DFT results

Within HSE06 ΔSCF on r2SCAN+rVV10 geometries, a surface Hf atom (bonded to 6 O, and to O of the adsorbate; 1.4 Å below the adsorbate-free surface's top heavy atom; one of 2 alike) beside reacted EtCOOH (split into C3H5O2 (on Hf) and H (on O)) on clean monoclinic HfO₂(1̄11) slab (surface coverage 0.76 nm⁻²) (remark: its lab check passed, but had no case like this; its calibration, in a metal, may not carry over; other products may be lower; less sure for a transition metal in a compound) is found to have a Hf 4f7/2 binding energy (referenced to the vacuum level of the adsorbate-free surface, calibrated to one measured line) of 21.54 eV.